| crystal | space group | case | method | result |
|---|---|---|---|---|
| Ga2AlAs3 | P3m1 | P3m1 order with 33% unlike pairs | DFT-PBE | volume per atom 23.7 A^3/atom |
| Ge2Si5C | Pmm2 | +5.4% shear strain between [010] and [001] | DFT-PBEsol | electronic density of states near the Fermi level (within about 0.2 eV) 0.063 states/eV per atom; strain energy Es 12.81 meV per atom; τ_shear 4.199 GPa |